Calculated properties

Nb$_{6}$CoRh (space group P$\bar{4}$m2) ((2,2) superlattice) was studied in HSE06, where its D(E) averaged from about 0.4 eV below to about 0.4 eV above E$_{F}$ equals 0.574 states/eV per atom.
SrY2Se4 (space group P2/m) was studied in r2SCAN, where its effective mass of electrons equals 0.44 mₑ.
FeCoPd$_{3}$ (space group R3m) was studied in r2SCAN, where its magnetic moment equals 1.19 μB/atom.
Within r2SCAN, CuAgAl$_{2}$O$_{4}$ (space group R$\bar{3}$m) ((2,2) superlattice) is found to have a theoretical density of 5.747 g/cm^3, a nearest-neighbor distance averaged over all atoms of 1.918 angstrom, an a-axis lattice constant of 2.863 angstrom, a lattice parameter c of 70.69 angstrom, an average distance from Cu to its 2 nearest neighbors of 1.865 angstrom and an average distance from Ag to its 2 nearest neighbors of 2.110 angstrom.
Within r²SCAN+D4, SrCdBiH (space group P4/nmm) is found to have a calculated energy band gap of 0.73 eV.
Within r2SCAN, TiSeS (space group Imma) ((1,1) superlattice) is found to have an average distance from Se to its 3 nearest neighbors of 2.555 angstrom.
Ga$_{2}$VPO$_{8}$ (space group P$\bar{4}$) ((1,1) superlattice) was studied in PBEsol, where its mean atomic volume equals 16.9 Å3/atom.
InP (indium phosphide) (space group P4$_{2}$/mnm) was studied in SCAN+rVV10, where its effective mass of electrons equals 0.08 mₑ. When InP (F-43m) is measured, the electron mass is 0.077 m_e (at Γ).
Within PBEsol, Cr$_{2}$Fe$_{4}$CoRu (space group P$\bar{4}$m2) ((1,1) superlattice) (remark: doubtful: the cells may be in different spin or electronic states, so their differences needn't come from the stated change) is found to have a mean atomic volume of 10.9 Å3/atom.
Within PBEsol, NiAs-type AlAs (space group P63/mmc) is found to have a bulk modulus B of 90 GPa. In experiments on AlAs (P63/mmc), the bulk modulus is 73 GPa (NiAs type, high-pressure phase, extrapolated to zero pressure, EDXD).
Within PET-OMat-S (machine-learned potential), CsNaZn$_{2}$As$_{2}$ (space group P4mm) is found to have an E$_{form}$ of -0.40 eV per atom.
Within r2SCAN, Co$_{3}$Ni$_{3}$Pt$_{2}$ (space group Pmmn) ((2,2) superlattice) is found to have a mean atomic volume of 12.0 Å3/atom.